Within DFT (r2SCAN), orthorhombic AlIrSi (space group Pmn2<sub>1</sub>) is found to have an average partial charge on iridium by Bader partitioning of -2.97 e, an average partial charge on aluminum by Bader partitioning of 2.06 e and an average partial charge on silicon by Bader partitioning of 0.91 e.
Within r²SCAN+rVV10, monoclinic Cm<sub>2</sub>Br<sub>5</sub> (space group P2<sub>1</sub>/m) is found to have a mean net Bader charge per curium atom of 1.68 e and an average partial charge on bromine by Bader partitioning of -0.67 e.
Ba3Mg3Al8 (space group Immm) was studied in DFT (r2SCAN), where its average partial charge on barium by Bader partitioning equals 1.07 e, its average partial charge on magnesium by Bader partitioning equals 0.88 e and its average partial charge on aluminum by Bader partitioning equals -0.73 e.
rhombohedral Na<sub>4</sub>SbSc<sub>3</sub>Se<sub>8</sub> (space group R-3m) was studied in DFT (r2SCAN), where its average partial charge on sodium by Bader partitioning equals 0.86 e, its average partial charge on scandium by Bader partitioning equals 1.82 e, its average partial charge on antimony by Bader partitioning equals 1.13 e and its average partial charge on selenium by Bader partitioning equals -1.25 e.
cubic BIn<sub>2</sub>OY<sub>6</sub> (space group Fm-3m) was studied in DFT (r2SCAN), where its average partial charge on yttrium by Bader partitioning equals 1.48 e, its average partial charge on indium by Bader partitioning equals -2.36 e, its average partial charge on boron by Bader partitioning equals -2.59 e and its average partial charge on oxygen by Bader partitioning equals -1.59 e.
Within DFT (r2SCAN), tetragonal La<sub>4</sub>OZn<sub>2</sub> (space group I4/mmm) is found to have an average partial charge on lanthanum by Bader partitioning of 1.19 e, an average partial charge on zinc by Bader partitioning of -1.65 e and an average partial charge on oxygen by Bader partitioning of -1.46 e.
orthorhombic AlAu<sub>2</sub>Nb<sub>2</sub> (space group Cmmm) was studied in DFT (r2SCAN), where its average partial charge on niobium by Bader partitioning equals 0.69 e, its average partial charge on gold by Bader partitioning equals -1.16 e and its average partial charge on aluminum by Bader partitioning equals 0.94 e.
tetragonal FePdSn<sub>2</sub>Ta<sub>2</sub> (space group I-42d) was studied in DFT (r2SCAN), where its average partial charge on tantalum by Bader partitioning equals 1.20 e, its average partial charge on iron by Bader partitioning equals -0.92 e, its average partial charge on palladium by Bader partitioning equals -1.44 e and its average partial charge on tin by Bader partitioning equals -0.02 e.
orthorhombic AlGeTe<sub>3</sub> (space group Cmc2<sub>1</sub>) was studied in r²SCAN+rVV10, where its average partial charge on aluminum by Bader partitioning equals 1.96 e, its average partial charge on germanium by Bader partitioning equals 0.48 e and its average partial charge on tellurium by Bader partitioning equals -0.81 e.
Within r²SCAN+rVV10, monoclinic CsInMnTe<sub>3</sub> (space group C2/c) is found to have an average partial charge on cesium by Bader partitioning of 0.80 e, an average partial charge on manganese by Bader partitioning of 0.95 e, an average partial charge on indium by Bader partitioning of 0.83 e and an average partial charge on tellurium by Bader partitioning of -0.86 e.
CeCa2Tl3Se6 (space group C2/m) was studied in r²SCAN+rVV10, where its average partial charge on thallium by Bader partitioning equals 0.59 e, its average partial charge on calcium by Bader partitioning equals 1.49 e, its average partial charge on cerium by Bader partitioning equals 1.82 e and its average partial charge on selenium by Bader partitioning equals -1.09 e.
K2CuCrSe4 (space group Fddd) was studied in r²SCAN+rVV10, where its average partial charge on potassium by Bader partitioning equals 0.82 e, its average partial charge on copper by Bader partitioning equals 0.41 e, its average partial charge on chromium by Bader partitioning equals 1.14 e and its average partial charge on selenium by Bader partitioning equals -0.80 e.
monoclinic As<sub>3</sub>BaBePa (space group P2<sub>1</sub>/m) was studied in r²SCAN+rVV10, where its average partial charge on barium by Bader partitioning equals 1.38 e, its average partial charge on protactinium by Bader partitioning equals 1.91 e, its average partial charge on beryllium by Bader partitioning equals 1.53 e and its average partial charge on arsenic by Bader partitioning equals -1.61 e.
tetragonal AuNScTi<sub>2</sub> (space group P4/mmm) was studied in DFT (r2SCAN), where its average partial charge on scandium by Bader partitioning equals 1.63 e, its average partial charge on titanium by Bader partitioning equals 1.44 e, its average partial charge on gold by Bader partitioning equals -2.50 e and its average partial charge on nitrogen by Bader partitioning equals -2.01 e.
Y3Pd2Zn7 (space group R-3m) was studied in DFT (r2SCAN), where its average partial charge on yttrium by Bader partitioning equals 1.56 e, its average partial charge on palladium by Bader partitioning equals -0.84 e and its average partial charge on zinc by Bader partitioning equals -0.43 e.
Within DFT (r2SCAN), orthorhombic Pt<sub>3</sub>Rh (space group Cmmm) is found to have an average partial charge on rhodium by Bader partitioning of 0.24 e and an average partial charge on platinum by Bader partitioning of -0.08 e.
orthorhombic Mn<sub>3</sub>N<sub>4</sub> (space group Pnma) was studied in DFT (r2SCAN), where its average partial charge on manganese by Bader partitioning equals 1.63 e and its average partial charge on nitrogen by Bader partitioning equals -1.22 e.
Within r²SCAN+rVV10, InPb2KBr6 (space group R3) is found to have an average partial charge on potassium by Bader partitioning of 0.86 e, an average partial charge on lead by Bader partitioning of 1.21 e, an average partial charge on indium by Bader partitioning of 0.75 e and an average partial charge on bromine by Bader partitioning of -0.67 e.
Within r²SCAN+rVV10, C13H14N6O6 (space group P-1) is found to have an average partial charge on carbon by Bader partitioning of 0.86 e, an average partial charge on hydrogen by Bader partitioning of 0.21 e, an average partial charge on oxygen by Bader partitioning of -1.24 e and an average partial charge on nitrogen by Bader partitioning of -1.11 e.
trigonal InMo<sub>2</sub>O<sub>8</sub>Y (space group P-3m1) was studied in r²SCAN+U, where its average partial charge on yttrium by Bader partitioning equals 2.34 e, its average partial charge on indium by Bader partitioning equals 0.93 e, its average partial charge on molybdenum by Bader partitioning equals 2.77 e and its average partial charge on oxygen by Bader partitioning equals -1.10 e.
Within DFT (r2SCAN), orthorhombic Ca<sub>2</sub>N<sub>2</sub>Ni<sub>3</sub> (space group Cmce) is found to have an average partial charge on calcium by Bader partitioning of 1.43 e, an average partial charge on nickel by Bader partitioning of 0.05 e and an average partial charge on nitrogen by Bader partitioning of -1.50 e.
orthorhombic KP (space group P2<sub>1</sub>2<sub>1</sub>2<sub>1</sub>) was studied in r²SCAN+rVV10, where its average partial charge on potassium by Bader partitioning equals 0.76 e and its average partial charge on phosphorus by Bader partitioning equals -0.76 e.
orthorhombic Co<sub>2</sub>Sb<sub>2</sub>ScV (space group Pmn2<sub>1</sub>) was studied in DFT (r2SCAN), where its average partial charge on scandium by Bader partitioning equals 1.51 e, its average partial charge on vanadium by Bader partitioning equals 1.08 e, its average partial charge on cobalt by Bader partitioning equals -0.83 e and its average partial charge on antimony by Bader partitioning equals -0.47 e.
Within DFT (r2SCAN), orthorhombic PdRhV (space group Cmcm) is found to have an average partial charge on vanadium by Bader partitioning of 1.17 e, an average partial charge on rhodium by Bader partitioning of -0.76 e and an average partial charge on palladium by Bader partitioning of -0.42 e.
InSbSe3 (space group Cmc21) was studied in r²SCAN+rVV10, where its average partial charge on indium by Bader partitioning equals 1.17 e, its average partial charge on antimony by Bader partitioning equals 1.01 e and its average partial charge on selenium by Bader partitioning equals -0.73 e.
Within DFT (r2SCAN), tetragonal Au<sub>3</sub>LaZn<sub>4</sub> (space group P4/mmm) is found to have an average partial charge on lanthanum by Bader partitioning of 1.69 e, an average partial charge on gold by Bader partitioning of -1.08 e and an average partial charge on zinc by Bader partitioning of 0.39 e.
Within DFT (r2SCAN), rhombohedral IrPd<sub>2</sub>Rh (space group R3m) is found to have an average partial charge on rhodium by Bader partitioning of 0.08 e, an average partial charge on iridium by Bader partitioning of -0.04 e and an average partial charge on palladium by Bader partitioning of -0.02 e.
Mn2Ni3Pt3 (space group Pmmm) was studied in DFT (r2SCAN), where its average partial charge on manganese by Bader partitioning equals 0.95 e, its average partial charge on nickel by Bader partitioning equals 0.12 e and its average partial charge on platinum by Bader partitioning equals -0.75 e.
Within DFT (r2SCAN), orthorhombic In<sub>3</sub>Pt<sub>2</sub>Sr (space group Cmcm) is found to have an average partial charge on strontium by Bader partitioning of 1.36 e, an average partial charge on platinum by Bader partitioning of -1.13 e and an average partial charge on indium by Bader partitioning of 0.30 e.
Ca6RhCu2 (space group P21/c) was studied in DFT (r2SCAN), where its average partial charge on calcium by Bader partitioning equals 1.11 e, its average partial charge on rhodium by Bader partitioning equals -2.53 e and its average partial charge on copper by Bader partitioning equals -2.08 e.
Within r²SCAN+rVV10, rhombohedral Cl<sub>3</sub>SnTl (space group R-3) is found to have an average partial charge on thallium by Bader partitioning of 0.75 e, an average partial charge on tin by Bader partitioning of 1.30 e and an average partial charge on chlorine by Bader partitioning of -0.68 e.
Within DFT (r2SCAN), monoclinic O<sub>5</sub>Rb<sub>2</sub>Ti<sub>2</sub> (space group C2/m) is found to have an average partial charge on rubidium by Bader partitioning of 0.86 e, an average partial charge on titanium by Bader partitioning of 2.24 e and an average partial charge on oxygen by Bader partitioning of -1.24 e.